With r2SCAN+rVV10, we obtain for a monolayer of NbOBr2 isostructural with NbOI2 (at -1% biaxial strain, relaxed from a polar start) (remark: not checked against measurements) a lattice constant along the M–O chain axis of 3.830 Å, a lattice parameter along the halogen-bridged axis of 6.929 Å, an out-of-plane distance Δz between the two surface atomic planes of 4.22 Å, a dimerization amplitude Δd, long minus short M–M distance across the halogen bridges of 0.972 Å, a 2D polarization (in-plane) of 83 pC/m and an effective charge per metal atom averaged over the polar displacement of 10.2 e. With r2SCAN+rVV10, we obtain for an NbOI2-type monolayer of TaOClI (Cl above, I below) (relaxed from a polar start) (remark: it has no polar well) a lattice constant along the M–O chain axis of 3.849 Å, a lattice parameter along the halogen-bridged axis of 7.088 Å and a dimerization amplitude Δd, long minus short M–M distance across the halogen bridges of 1.122 Å.